- ScGe2 (Cmcm), (111) surface: LDA surface energy 1.25 J/m²